Crystal; Space group; Case; Method; Remark; Result
reaction Ru(C2H5)Cp(CO)2* + O* → Ru(cyclo[CCHCHCHCH])(C2H5)(CO)2* + OH* on Ru(0001) precovered with 5.0 O per nm²; -; 1.59 nm² surface supercell; rev-vdW-DF2; -; "C-H bond length in the transition state (breaking bond) 1.31 angstrom; H···O distance in the TS geometry (bond making) 1.35 angstrom; ν_imag of the transition state (magnitude, slab frozen) 1292 1/cm; net adsorbate charge at the transition state from Bader analysis -1.39 e; zero-point vibrational energy correction to the forward reaction barrier -0.16 eV"
gas-phase reaction ZnCl2(SMe2) → ZnCl2 + Me2S; -; -; CCSD(T)//PBE0-D3(BJ); not checked against measurements; bond dissociation enthalpy (BDE) at 298 K 73.9 kJ/mol
In(NMe2)3 adsorbed on bare β-Ga2O3(010); -; coverage 0.73 per nm², intact; r2SCAN+rVV10; the surface is metastable, as it has a lower form; "Bader net charge on the adsorbed molecule or its fragments 0.36 e; VL shift upon adsorption -1.70 eV"
cubic boron monoarsenide; No. 216; substitutional iron impurity at the boron site (Fe_B), in the q = +1 charge state; DFT-HSE06; from a small supercell, whose images affect the defect strongly; "radial distance R of the 4 nearest As atoms from Fe 2.21 angstrom; force constant k of the Fe–As stretch (4 nearest As atoms) 13.4 eV/Å²"
4H-carborundum; -; substitutional iodine impurity at the carbon site (I_C), 4H phase, 1×10²⁰ cm⁻³ defects on C h sites, charge state +3, at 300 K, within the RTA, without free-carrier scattering; PBEsol (partly with r2SCAN force constants) + T-matrix and Boltzmann transport; "the same calculation in r2SCAN missed its lab check on dopants that give free carriers; the defect's scattering is probably a little low; from a small supercell, whose images affect the defect strongly"; "frequency below which phonons contribute 50% of κ_L 2.6 THz; phonon mean free path at 50% cumulative thermal conductivity 680 nm"
I loss from Ta(NH3)I2* to give Ta(NH3)I* and I* on the N-terminated (10-11) facet of epsilon-TaN; -; -; rev-vdW-DF2; this method missed its lab check; activation energy (E_a) relative to the adsorbed reactant state 0.03 eV
gas-phase dissociative electron attachment e⁻ + AlH(iPr) → AlH + iPr⁻; -; -; r2SCAN-D4//ωB97X-D3(BJ); not checked against measurements; 0 K thermochemical limit for the reaction 2.03 eV
NiAs-type CuSn; P63/mmc; -; LAK; not checked against measurements; "a-axis ρ₀λ figure of merit in the constant-mean-free-path approximation 9.12 ×10⁻¹⁶ Ω m²; product of bulk resistivity and electron mean free path for current along c, with constant mean free path 10.6 ×10⁻¹⁶ Ω m²; ρλ averaged over directions at constant λ 9.57 ×10⁻¹⁶ Ω m²"
reaction Ni(EtCp)* + H* → Ni* + EtCpH* on Si-terminated NiSi2(111); -; EtCpH: 1-ethylcyclopentadiene; harmonic transition-state theory on RPBE//rev-vdW-DF2; "the path may rise further; only an estimate, as no saddle converged"; "common logarithm of the rate constant of the forward reaction in s⁻¹ per site, at 200 °C and unit coverages 0.2; common logarithm of the rate constant of the forward reaction in s⁻¹ per site, at 300 °C and unit coverages 2.5; common logarithm of the rate constant of the forward reaction in s⁻¹ per site, at 400 °C and unit coverages 4.1; log10(k_rev/s⁻¹) at 300 °C, per site at unit coverages 5.0"
amorphous InGaZnO4 of low density (4.75 g/cm³); -; "In atom (neighbours O at 2.05, 2.07, 2.09 and 2.10 Å; nearest metal Ga at 3.17 Å; 4.37 Å from the defect) at an O vacancy (charge +1; the missing O was bonded to 1 In and 2 Ga; nearest metals In at 1.7 Å, Ga at 1.8 Å, Ga at 2.3 Å, Ga at 3.2 Å and Ga at 3.6 Å)"; LAK on r2SCAN geometries; "not checked against measurements; a learned potential made the glass; the isotropic part lacks core polarization; this form is never the stable one in HSE06"; "isotropic hyperfine parameter a for In-115 59.3 MHz; ¹¹⁵In A-tensor principal value (smallest by absolute value) 57.2 MHz; intermediate-magnitude principal value of the ¹¹⁵In hyperfine tensor 57.3 MHz; principal ¹¹⁵In hyperfine coupling constant of greatest magnitude 63.6 MHz"
amorphous Si3N4 with 4.3 NH2 and 4.3 NH per nm²; -; reaction N-H* + MoCp2H2 → N-MoH2(C5H5)* + CpH (MoCp2H2 = bis(cyclopentadienyl)dihydridomolybdenum), 1.16 nm² cell, gas at 10 Pa; transition-state theory on r2SCAN+rVV10; "this method missed its lab check on sticking probabilities; its edge-sharing tetrahedra may be unusually reactive; one patch of a glass that a learned potential made; the slab has a lower form"; "Arrhenius activation energy of the surface reaction starting from the adsorbed state at 250 °C 2.13 eV; lg(A/s⁻¹) for the forward reaction of the adsorbed reactant, T = 250 °C 11.7; log k (base 10, k in s⁻¹) for the surface reaction from the adsorbed state at 250 °C -8.8; log10(k_−1/s⁻¹) for the reverse step at 250 °C 5.8; base-10 logarithm of the reactive sticking coefficient, 250 °C -18.7"
Si0.5Ge0.5(100)-2×1 passivated with one chlorine atom per dimer atom; -; one impact of a neutral 25 eV Ar atom, incident along the normal, aimed at a point 0.1 Å from the highest atom, which is Cl, on a line that passes 0.10 Å from Cl 2.0 Å above the top and 0.75 Å from Ge at the top, slab at 0 K, depths below the host's highest atom, negative above it; r2SCAN molecular dynamics; one trajectory, not a mean; "projectile kinetic energy at 1.2 fs 25.01 eV; projectile kinetic energy at 7.1 fs 24.93 eV; projectile kinetic energy at 13 fs 23.94 eV; projectile kinetic energy at 19.3 fs 17.55 eV; projectile kinetic energy at 25.9 fs 3.97 eV; projectile kinetic energy at 38.2 fs 0.62 eV"
amorphous HfO2 with 6.7 OH per nm²; -; "reaction O-H* + Ru(tmm)(CO)3 → O-Ru(CO)3(tmm·H)* (Ru(tmm)(CO)3 = tricarbonyl(trimethylenemethane)ruthenium) at a full inhibitor layer of trimethoxy(propyl)silane (bound by Si(nPr)(OMe)3 + H* → SiC5H13O2* + CH4O; 2.5 per nm²), 1.19 nm² cell, gas at 10 Pa"; transition-state theory on r2SCAN+rVV10; "not checked against measurements; from a constrained structure, not a true saddle; one patch of a glass that a learned potential made; with estimated vibrations"; "lg(A/s⁻¹) for the forward reaction of the adsorbed reactant, T = 250 °C 11.9; log k (base 10, k in s⁻¹) for the surface reaction from the adsorbed state at 250 °C -23.6"
a-SiO2 (normal density, bond-switching model); -; one N2 molecule, lowest-energy solute site in one amorphous cell, centred 3.13 Å from the nearest atom of the solute-free host, minimum solute–host separation r(N–O) = 3.05 Å; PBE0-D3(BJ) on r2SCAN+rVV10 geometries; "not checked against measurements; the glass is a bond-switching model"; E(host + dissolved gas) − E(host) − E(free gas) -0.27 eV
gaseous Ta(NtBu)Cl3⁺; -; doublet, cation of: (tert-butylimido)trichlorotantalum; ωB97X-D3(BJ); -; energy of zero-point vibrations 3.534 eV
cubic ruthenium monoaluminide (RuAl); No. 221; step along [011] on the Al-ended (100) surface, unreconstructed, one layer high, from the vicinal (6 -1 1) surface with terraces 12.6 Å wide, second lowest-energy edge termination in PBEsol at midway chemical potentials, whose least coordinated atom is Al with 4 neighbours, with 1 more Al atom per period than the crystal and its terraces would have; RPBE on rescaled PBEsol geometries; the same calculation in r2SCAN+rVV10 missed its lab check; "step energy per repeat unit at the midpoint of the pure-element chemical potential limits 1738 meV; formation energy per unit length of step edge (chemical potentials centered between the pure-element bounds) 406.9 meV/Å; E_step per period (Ru-rich, μ_Ru = μ of pure Ru) 2368 meV; E_step per period (Al-rich, μ_Al = μ of pure Al) 1109 meV"
amorphous 3:1:2 indium-gallium-zinc oxide; -; 36 In atoms, quenched sample no. 6, free of defects; DFT-r2SCAN; "not checked against measurements; a learned potential made the glass"; "one-sigma scatter of initial-state 1s BE shifts among In atoms 0.24 eV; lowest initial-state In 1s BE shift relative to the site average -0.49 eV; largest positive deviation of the initial-state In 1s core-electron binding energy (CEBE) from its mean over the atoms 0.47 eV"
elementary step CCHO* + * → CCO* + H* on Mo(111); -; -; harmonic transition-state theory on optB88-vdW//rev-vdW-DF2; the same calculation in rev-vdW-DF2 missed its lab check on barriers; "log10 of the forward rate constant in s⁻¹ at 200 °C 6.9; log10 of the forward rate constant in s⁻¹ at 300 °C 8.0; log10 of the forward rate constant in s⁻¹ at 400 °C 8.8; log10(k_rev/s⁻¹) at 300 °C, per site at unit coverages 5.1"
IrH(PF3)2(a) → IrH(PF3)(a) + PF3(a) on the iridium (111) surface; -; -; RPBE//rev-vdW-DF2; the saddle has no imaginary mode on a rigid slab; activation energy (E_a) relative to the adsorbed reactant state 0.63 eV
diamond cubic Si; Fd-3m; B on Si's site next to Zn on Si's site, charge 0, spin 1/2, about Cs symmetry, nucleus: B with 3 Si at 2.04 Å, part of the defect, 4.29 Å from the atom with the most spin; PBEsol on HSE06 geometries; "the ground state is unsure; probably depends on the cell's size"; "isotropic ¹¹B hyperfine coupling constant 0.46 MHz; dipolar hyperfine coupling T of ¹¹B (A∥ = a_iso + 2T) -0.62 MHz; ¹¹B quadrupolar coupling constant C_Q 3.10 MHz; net unpaired spin inside the atomic Voronoi polyhedron 0.013 electrons"
hydroxylated α-Al2O3(0001), with 15.3 bridging OH per nm²; -; band of the O-H stretch of hydrogen-bonded OH bonded to two Al (one mode per cell) at the reacting site before the step O-H* + MoF6 → O-MoF5* + HF, 1.4 nm² cell; rev-vdW-DF2; not checked against measurements; IR band intensity per simulation cell (electric field along the surface normal) 0.2 km/mol
MoCl5 on Mo/N-terminated β-Mo2N(001); -; -; rev-vdW-DF2; this method missed its lab check; "adsorption energy (negative values indicate binding) -6.74 eV; energy of formation from Mo(s), HCl(g) and H2(g) -7.41 eV"
2H-aluminium nitride; -; substitutional rhenium impurity at the aluminum site (Re_Al), q = +2, 2 unpaired spins; DFT-r2SCAN; -; "minimum principal value of the onsite force-constant tensor Φ_ii of the rhenium atom 22.6 eV/Å²; intermediate principal on-site spring constant k_mid of rhenium 36.9 eV/Å²; largest eigenvalue of the on-site force-constant matrix of Re 36.9 eV/Å²"
polycrystalline fcc Cu interconnect line with 1 nm of nonconducting liner; -; trench twice as deep as wide, 295 K, diffuse walls, no grain boundaries; r2SCAN + a Boltzmann-Landauer line model; "not checked against measurements; some of the line model's inputs missed their lab checks"; line resistance per unit length at 12 nm trench width 269 Ω/μm
diamond (carbon); -; interstitial chlorine (Cl_i), -1 charge state, 1 × 10²⁰ defects per cm³, excluding phonon scattering by free carriers; PBEsol (partly with r2SCAN force constants) + T-matrix and Boltzmann transport; "the same calculation in r2SCAN missed its lab check on dopants that give free carriers; from a small supercell, whose images affect the defect strongly"; "phonon thermal conductivity at 200 K 1190 W/(m K); phonon thermal conductivity at 400 K 464 W/(m K); phonon thermal conductivity at 600 K 377 W/(m K)"
t-ZrO2 (space group P42/nmc) co-doped with 6.25% Al and 6.25% Ga on cation sites plus 3.12% compensating V_O per O site; -; stress-free, Zr28Al2Ga2O62 SQS supercell, one configuration; DFT (LDA); "not checked against measurements; the tetragonal cell is distorted, and is tetragonal only on average"; mean high-frequency relative permittivity 5.29
gas-phase reaction SeH(hmds) → Se + SiMe3(NHSiMe3); -; hmds: bis(trimethylsilyl)amido; CCSD(T)//PBE0-D3(BJ); not checked against measurements; ΔrH(298 K) 107.0 kJ/mol
aqueous cleavage of the Si-As bond of Si(OH)3-AsH2 (a cluster model of arsenic-doped silicon) by HF2⁻; -; 3 additional explicit water molecules, 1 M etchant, associative mechanism; LC-ωPBE-D3(BJ)/SMD//B3LYP-D4; this method missed its lab check; "Gibbs free energy barrier at 25 °C (largest rise from the reactants or any preceding minimum) 62.6 kJ/mol; log10 of the pseudo-first-order Eyring rate constant per bond in s⁻¹ at 25 °C and 1 mol/L etchant 1.8"
dissociative electron attachment to gas-phase MoH2F2 yielding F⁻ and MoH2F; -; -; r2SCAN-D4//ωB97X-D3(BJ); "not checked against measurements; a ground state's spin is unsure"; 0 K thermochemical limit for the reaction 2.16 eV
amorphous In-Ga oxide (In:Ga = 3:1); -; "O atom (bonded to 2 In and 1 Ga; 3.12 Å from the defect) at an O vacancy (charge +2; the missing O was bonded to 3 In; nearest metals In at 2.3 Å, In at 2.5 Å, In at 2.6 Å, In at 2.6 Å and Ga at 3.5 Å)"; HSE06 on r2SCAN geometries; "such values missed their lab check; a learned potential made the glass; the sign means little, as η is near 1"; NQCC C_Q for ¹⁷O 4.94 MHz
gas-phase reaction FeCpEt(CO)2 → FeCp(CO)2 + Et; -; -; a collision-limit estimate on PBE0-D3(BJ); not checked against measurements; "log10 of an upper bound on the high-pressure rate constant in s⁻¹ at 200 °C 3.7; log10 of an upper bound on the high-pressure rate constant in s⁻¹ at 300 °C 6.6; log10 of an upper bound on the high-pressure rate constant in s⁻¹ at 400 °C 8.7"
gaseous NHBr2; -; -; PBE0-D3(BJ); -; "μ 1.16 D; energy of the highest-lying occupied molecular orbital -7.58 eV; calculated HOMO–LUMO gap 4.94 eV; zero point energy 42.3 kJ/mol; standard molar entropy S°_m(298 K) 298 J/(mol K); harmonic wavenumber of the most intense infrared absorption 3498 1/cm"